## ZrIrAgAl (F-43m)
hybrid DFT (HSE06) results
remark: without LO-TO splitting
highest optical phonon frequency at Γ: 242 cm-1